Calculated properties

- SrMgO2 [P4/nmm]: DFT (PBEsol) (remark: doubtful) harmonic average of the effective mass of holes over crystal directions 1.484 m0
- strontium orthogermanate (Sr2GeO4) [I4/mmm], (001)-plane biaxial strain: +1%: DFT (PBEsol) lowest optical-branch frequency at the BZ center (negative for an imaginary mode) 122.9 cm-1, κl,avg (300 K) 7.030 W/(m K), lattice thermal conductivity perpendicular to the c axis at room temperature 7.128 W/(m K), lattice thermal conductivity in the c direction at room temperature 6.836 W/(m K), mean κ_lat of the monoisotopic crystal at room temperature 7.061 W/(m K)
- BaCdF4 [Cmcm]: DFT (PBEsol) lowest optical-branch frequency at the BZ center (negative for an imaginary mode) -101.3 cm-1, mean clamped-ion dielectric constant 2.464, direction-averaged n(0) 1.570
- In2GaAlSb3As [P1], -2% biaxial strain in the (001) plane: DFT (r2SCAN) calculated smallest valence-to-conduction band gap at the same k-point 0.600 eV
- Mg2Hf2Zr [I4/mmm]: DFT (r2SCAN) mean atomic volume 22.3 Å³/atom
- LuYInGa [P4mm]: rSCAN mean atomic volume 23.7 Å³/atom
- Mg2Ni3Si [R-3m]: DFT (PBEsol) average DOS within approximately ±0.2 eV of the Fermi level 0.383 states/eV per atom, Hill shear modulus 80.76 GPa, Young's modulus (Voigt–Reuss–Hill average) 202.9 GPa, stiffness matrix element C11 248.8 GPa, stiffness matrix element C12 72.32 GPa, stiffness matrix element C13 81.05 GPa
- CsNa2F3 [Immm]: r2SCAN+D3(BJ)-ATM mean atomic volume 17.0 Å³/atom